Calculated properties

ωB97X-D3(BJ) run on gaseous PtClF(CO)2 finished: net dipole moment = 5.88 D